First-principles data

| Formula | Symmetry | Case | Functional | Remark | Result | lab value |
|---|---|---|---|---|---|---|
| BaV<sub>3</sub>S<sub>6</sub>I<sub>2</sub> | P321 | - | r2SCAN+rVV10 | the magnetic order is undecided | total magnetic moment per atom 0.25 μB/atom | - |
| Ag<sub>2</sub>BeO<sub>2</sub> | Ibam | - | r²SCAN | - | volume per atom 15.0 Å³/atom | - |
| Li4SnO4 | Cmcm | - | r²SCAN | - | density ρ 3.72 g/cm^3; crystal binding energy relative to isolated atoms 4.34 eV atom⁻¹ | - |
| NiRuCl<sub>6</sub> | R-3 | - | r2SCAN+U | - | total magnetic moment per atom 0.00 μB/atom | - |
| RbBeSb | P6<sub>3</sub>/mmc | - | HSE06 | - | calculated minimum direct energy gap 1.41 eV; density ρ 4.03 g/cm^3; energy relative to competing phases 46 meV/atom | - |
| Rb<sub>4</sub>LiAgO<sub>4</sub> | C2/m | - | r²SCAN | - | volume per atom 17.8 Å³/atom | - |
| Y2InAs | Cmcm | compare: mixture | PBEsol against the same mixture | - | PBEsol energy relative to the mixture of competing phases 27 meV/atom | - |
| NaWF6 | C2/m | element: K | derived from the filling of voids (a learned potential's choice of filling) | - | specific capacity Q at full K insertion 74 mAh/g | - |
| LiNO3 | R-3c | - | r²SCAN | - | total magnetic moment per atom 0.00 μB/atom | - |
| CuGe<sub>4</sub>P<sub>3</sub> | Amm2 | - | GGA-PBE | - | heat of formation -0.08 eV atom⁻¹ | - |
| K<sub>4</sub>Zn<sub>3</sub>Sb<sub>3</sub> | R3m | - | r2SCAN+rVV10 | - | total magnetic moment per atom 0.00 μB/atom | - |
| La<sub>3</sub>SbSe<sub>2</sub> | I4/mmm | - | r2SCAN+rVV10 | - | total magnetic moment per atom 0.00 μB/atom | - |
| Bi2O3 | P4/nmm | - | optB86b-vdW | - | density ρ 9.80 g/cm^3; energy relative to competing phases 95 meV/atom | Bi2O3 (α (bismite), P21/c): density = 9.371 g/cm³ (298 K, X-ray density) |
| BaCrS<sub>2</sub> | P4/nmm | - | r²SCAN | - | heat of formation -1.66 eV atom⁻¹ | - |
| NpSi<sub>2</sub> (neptunium disilicide) | I4<sub>1</sub>/amd | - | GGA-PBEsol | - | K 123 GPa; shear modulus of elasticity 74 GPa; Young's modulus E 185 GPa | - |
| MgFeInS<sub>4</sub> | Imma | - | r²SCAN | - | volume per atom 20.7 Å³/atom | - |